DFT results

orthorhombic Tb₂NiGa in #38 by DFT (r2SCAN) => D_calc 8.44 g/cm³, energy relative to competing phases 57 meV/atom, total density of states (TDOS) at E_F 0.70 per eV per atom
SrAl2Si2 in P-3m1 by DFT (r2SCAN) => D_calc 2.91 g/cm³, energy relative to competing phases -63 meV/atom, atomization energy per atom 4.02 eV/atom, total density of states (TDOS) at E_F 0.08 per eV per atom
tetragonal Be₇Sn₉As₁₆ in #82 by r²SCANh => D_calc 5.26 g/cm³
trigonal Sb₄AsTe₇ in #164 by r²SCAN+rVV10 => D_calc 6.40 g/cm³, energy relative to competing phases 47 meV/atom, atomization energy per atom 2.71 eV/atom, total density of states (TDOS) at E_F 0.41 per eV per atom
MgHgSn2As4 in I-4 by r²SCAN+rVV10 => D_calc 5.71 g/cm³, energy relative to competing phases 13 meV/atom, atomization energy per atom 2.93 eV/atom
orthorhombic Mg₂ZnO₃ in #71 by DFT (r2SCAN) => D_calc 4.75 g/cm³, energy relative to competing phases 30 meV/atom, atomization energy per atom 4.73 eV/atom
monoclinic Pt₂Se₃ in #12 by DFT (r2SCAN) => D_calc 9.34 g/cm³, energy relative to competing phases 158 meV/atom, atomization energy per atom 4.06 eV/atom, total density of states (TDOS) at E_F 0.20 per eV per atom
monoclinic YGeO in #11 by DFT (r2SCAN) => D_calc 5.37 g/cm³, energy relative to competing phases 83 meV/atom, atomization energy per atom 5.91 eV/atom, total density of states (TDOS) at E_F 0.21 per eV per atom
cubic Zr₂₆RuO₅₄ in #225 by DFT (r2SCAN) => D_calc 6.26 g/cm³, energy relative to competing phases 72 meV/atom, atomization energy per atom 7.36 eV/atom
rhombohedral Sn₃Sb₂Te₆ in #166, spin-restricted by r²SCAN+rVV10 => D_calc 6.35 g/cm³, atomization energy per atom 3.02 eV/atom, total density of states (TDOS) at E_F 0.041 per eV per atom
tetragonal Hg₄Se₃S in #115 by DFT (r2SCAN) => D_calc 7.77 g/cm³, energy relative to competing phases 15 meV/atom, atomization energy per atom 1.79 eV/atom, total density of states (TDOS) at E_F 0.01 per eV per atom
monoclinic CF₄ (carbon tetrafluoride) in #15 by r²SCAN+rVV10 => D_calc 2.46 g/cm³, energy relative to competing phases -1145 meV/atom, atomization energy per atom 4.29 eV/atom
cubic PtIn₆Ga₂O₈ in #225 by DFT (r2SCAN) => D_calc 7.58 g/cm³, energy relative to competing phases -36 meV/atom, atomization energy per atom 4.52 eV/atom
monoclinic SrSI in #12 by r²SCAN+rVV10 => D_calc 3.84 g/cm³, energy relative to competing phases 34 meV/atom, atomization energy per atom 3.93 eV/atom
ReTeSe in P-1 by DFT (r2SCAN) => D_calc 8.80 g/cm³, atomization energy per atom 4.42 eV/atom
tetragonal MnFe₃ in #123 by DFT (r2SCAN) => D_calc 7.61 g/cm³, energy relative to competing phases 79 meV/atom, atomization energy per atom 4.23 eV/atom, total density of states (TDOS) at E_F 0.74 per eV per atom
cubic Li₃OCl (lithium oxychloride) in #221 by DFT (r2SCAN) => D_calc 2.10 g/cm³, energy relative to competing phases 25 meV/atom, atomization energy per atom 3.77 eV/atom
orthorhombic SrMgPt in #62 by DFT (r2SCAN) => D_calc 7.07 g/cm³, energy relative to competing phases -35 meV/atom, atomization energy per atom 3.86 eV/atom, total density of states (TDOS) at E_F 0.31 per eV per atom
tetragonal ScMo₂Al₄ in #139 by DFT (r2SCAN) => D_calc 4.96 g/cm³, energy relative to competing phases 7 meV/atom, atomization energy per atom 4.64 eV/atom, total density of states (TDOS) at E_F 0.44 per eV per atom
rhombohedral Ca₂RhZn₃ in #166 by r²SCAN+rVV10 => D_calc 5.73 g/cm³, energy relative to competing phases 24 meV/atom, atomization energy per atom 2.95 eV/atom, total density of states (TDOS) at E_F 0.56 per eV per atom
D022 hafnium trialuminide by DFT (r2SCAN) => D_calc 6.33 g/cm³, energy relative to competing phases 14 meV/atom, atomization energy per atom 4.71 eV/atom, total density of states (TDOS) at E_F 0.29 per eV per atom
orthorhombic AgZnInTe₃ in #20 by DFT (r2SCAN) => D_calc 5.78 g/cm³, energy relative to competing phases 10 meV/atom, atomization energy per atom 2.68 eV/atom
orthorhombic Rb₂CdO₂ in #60 by DFT (r2SCAN) => D_calc 4.94 g/cm³, energy relative to competing phases -23 meV/atom, atomization energy per atom 2.90 eV/atom
trigonal CaZn₂P₂ in #164 by r²SCAN+rVV10 => D_calc 4.11 g/cm³, energy relative to competing phases -105 meV/atom, atomization energy per atom 3.38 eV/atom